First-principles data

SrPtGa (space group P-6m2, hexagonal), V_Ga^{0} center, supercell of 24 atoms by PBEsol => density of states within about 0.4 eV of the Fermi level 0.571 states/eV per atom
Sc8C2Bi3Pb (space group Amm2) by r²SCAN => density of states within about 0.4 eV of the Fermi level 0.666 states/eV per atom, energy of mixing from Sc4CPb2 and Sc4CBi2 in the I4/mmm structure -3.391 meV/atom
BaIr2O6 (space group P-31m, trigonal), O_i^{0} center, supercell of 27 atoms by r²SCAN => density of states within about 0.4 eV of the Fermi level 0.550 states/eV per atom
CoGaSn (space group F-43m, cubic), Si_Ga center, 1/8 substitution by r²SCAN => density of states within about 0.4 eV of the Fermi level 0.660 states/eV per atom
La2Cu4Zn3In (space group P-4m2, tetragonal), V_Cu^{0} center (site 3 of 3), supercell of 30 atoms by PBEsol => density of states within about 0.4 eV of the Fermi level 0.672 states/eV per atom
TiSi4TaC6 (space group P3m1, trigonal) by LDA => density of states within about 0.4 eV of the Fermi level 0.181 states/eV per atom
Mn2Co21B6 (space group Fm-3m, cubic), Ga_B center, 1/6 substitution by BEEF-vdW => density of states within about 0.4 eV of the Fermi level 1.173 states/eV per atom, spin polarisation near the Fermi level -44.50 %, net spin moment of the cell 30.89 μB, largest spin moment on one atom 3.203 μB
CaMg5Sc4 (space group P4/mmm), neutral Sc vacancy (next to 8 Mg and 6 Sc), 40-atom cell by HSE06 => density of states within about 0.4 eV of the Fermi level 0.761 states/eV per atom
Ca2ScPt7P3 (space group I-4m2) by optB86b-vdW => density of states within about 0.4 eV of the Fermi level 0.326 states/eV per atom
AuAl (space group Pnma, orthorhombic), Ag_Au center, 25% Ag substitution by PBEsol (remark: doubtful: the cells may differ in a second way, such as a distortion that only some of them made, so their differences needn't come from the stated change) => density of states within about 0.4 eV of the Fermi level 0.222 states/eV per atom
BaAgSn (space group P4/nmm, tetragonal), Ag_Sn^{0} center, supercell of 24 atoms by TM => density of states within about 0.4 eV of the Fermi level 0.594 states/eV per atom
Rh3Co7 (space group Cm) by r²SCAN => density of states within about 0.4 eV of the Fermi level 0.832 states/eV per atom, spin polarisation near the Fermi level -57.21 %, largest spin moment on one atom 2.047 μB